Computed values

[GGA-PBEsol] NbNi6Si [P-6m2], on the lattice of NbNi6Ga: resistivity from phonons at 300 K (in the basal plane) = 37.53 μΩ cm, resistivity from phonons at 300 K (along c) = 10.87 μΩ cm, electron-phonon coupling constant λ = 0.135, electrons' mean free path at 300 K = 10.11 nm
[r²SCAN] Ba2Ga2Sr [P-3m1, trigonal] (remark: doubtful): resistivity from phonons at 300 K (in the basal plane) = 109.0 μΩ cm, resistivity from phonons at 300 K (along c) = 136.8 μΩ cm, electron-phonon coupling constant λ = 0.356, electrons' mean free path at 300 K = 4.712 nm
[r²SCAN] TaZn3 [P-6m2]: resistivity from phonons at 300 K (in the basal plane) = 20.90 μΩ cm, resistivity from phonons at 300 K (along c) = 55.28 μΩ cm, electron-phonon coupling constant λ = 0.928, electrons' mean free path at 300 K = 5.296 nm
[r²SCAN] Ga2LaNi2Sc [P-3m1, trigonal]: resistivity from phonons at 300 K (in the basal plane) = 67.26 μΩ cm, resistivity from phonons at 300 K (along c) = 106.5 μΩ cm, electron-phonon coupling constant λ = 0.860, electrons' mean free path at 300 K = 2.381 nm
[GGA-PBEsol] trigonal barium disilicide [P-3m1, trigonal]: resistivity from phonons at 300 K (in the basal plane) = 22.88 μΩ cm, resistivity from phonons at 300 K (along c) = 41.68 μΩ cm, electron-phonon coupling constant λ = 0.420, electrons' mean free path at 300 K = 7.841 nm
[r²SCAN] MoSiW2 [P4_2/mmc, tetragonal]: resistivity from phonons at 300 K (in the basal plane) = 14.00 μΩ cm, resistivity from phonons at 300 K (along c) = 13.30 μΩ cm, electron-phonon coupling constant λ = 0.450, electrons' mean free path at 300 K = 7.394 nm
[GGA-PBEsol] CNTaTi [R3m, rhombohedral]: resistivity from phonons at 300 K (in the basal plane) = 12.66 μΩ cm, resistivity from phonons at 300 K (along c) = 21.11 μΩ cm, electron-phonon coupling constant λ = 0.553, electrons' mean free path at 300 K = 5.736 nm
[GGA-PBEsol] Pt [Fm-3m], +3% uniaxial strain along [111], other dimensions held: resistivity from phonons at 300 K (in the basal plane) = 8.983 μΩ cm, resistivity from phonons at 300 K (along c) = 10.40 μΩ cm, electron-phonon coupling constant λ = 0.613, electrons' mean free path at 300 K = 5.164 nm [measured: unstrained Pt (Fm-3m): resistivity 10.5 μΩ cm (bulk), electron–phonon coupling constant 0.6 (empirical, from tunnelling, Tc and specific heat); unstrained Pt (fcc, Fm-3m): resistivity 9.83 μΩ cm (273 K)]
[r²SCAN] AgAl2NiRu [I4mm, tetragonal], +2.25% biaxial strain in the (001) plane: resistivity from phonons at 300 K (in the basal plane) = 10.86 μΩ cm, resistivity from phonons at 300 K (along c) = 15.22 μΩ cm, electron-phonon coupling constant λ = 0.233, electrons' mean free path at 300 K = 11.67 nm
[r²SCAN] MgRh4TiZn2 [P4/mmm, tetragonal]: resistivity from phonons at 300 K (in the basal plane) = 9.206 μΩ cm, resistivity from phonons at 300 K (along c) = 9.174 μΩ cm, electron-phonon coupling constant λ = 0.193, electrons' mean free path at 300 K = 15.25 nm
[r²SCAN] MgAu2ZnAl [P3m1]: resistivity from phonons at 300 K (in the basal plane) = 7.940 μΩ cm, resistivity from phonons at 300 K (along c) = 8.930 μΩ cm, electron-phonon coupling constant λ = 0.282, electrons' mean free path at 300 K = 18.48 nm
[GGA-PBEsol] IrO4Ru [P-42_1m, tetragonal], 2 + 2 superlattice: resistivity from phonons at 300 K (in the basal plane) = 11.69 μΩ cm, resistivity from phonons at 300 K (along c) = 24.32 μΩ cm, electron-phonon coupling constant λ = 0.220, electrons' mean free path at 300 K = 11.44 nm